Calculated properties

Q: What does TASK give for LuRu3B2 (P6/mmm, no. 191) (remark: not checked against measurements; the lattice has imaginary phonons at 295 K in one or more functionals)?
A: The ballistic conductance per unit area across the (0001) plane is 0.807 ×10¹⁵ S/m², the ballistic conductance per unit area across the (10-10) plane is 0.585 ×10¹⁵ S/m², the ballistic conductance per unit area across the (11-20) plane is 0.587 ×10¹⁵ S/m², the ballistic conductance per unit area across the (10-11) plane is 0.763 ×10¹⁵ S/m² and the average Sharvin conductance per unit area over all plane orientations is 0.683 ×10¹⁵ S/m².

Task: estimate the rev-vdW-DF2 result for CH2CCCHCHCHC/Rh(211) (remark: this method missed its lab check).
Answer: formation energy with CH4(g) and H2(g) as reference states 5.87 eV